gaseous Co(acac)(CO) (name: (acetylacetonato)(carbonyl)cobalt) was studied in ωB97M-V//ωB97X-D3(BJ), where its energy of the optimised cation relative to the vertically ionised molecule equals -0.66 eV.

gaseous S(NEt2)2 (name: bis(diethylamido)sulfur) was studied in ωB97M-V//ωB97X-D3(BJ), where its energy of the optimised cation relative to the vertically ionised molecule equals -1.15 eV.

gaseous SbCl2(NEt2) (name: dichloro(diethylamido)antimony) was studied in ωB97M-V//ωB97X-D3(BJ) (remark: the ion is at best metastable), where its energy of the optimised cation relative to the vertically ionised molecule equals -0.56 eV.

gaseous CoCp(CO)(OH2) (name: aqua(carbonyl)(cyclopentadienyl)cobalt) was studied in ωB97M-V//ωB97X-D3(BJ) (remark: a ground state's spin is unsure; spin-contaminated), where its energy of the optimised cation relative to the vertically ionised molecule equals -0.65 eV.

Within ωB97M-V//ωB97X-D3(BJ), gaseous Y(NCO)3 (name: tris(isocyanato)yttrium) is found to have an energy of the optimised cation relative to the vertically ionised molecule of -0.62 eV and a change in anion energy upon geometry optimization from the neutral structure of -0.19 eV.

Within ωB97M-V//ωB97X-D3(BJ), gaseous Te(NH2)(OtBu) (name: amido(tert-butoxo)tellurium) is found to have an energy of the optimised cation relative to the vertically ionised molecule of -0.37 eV.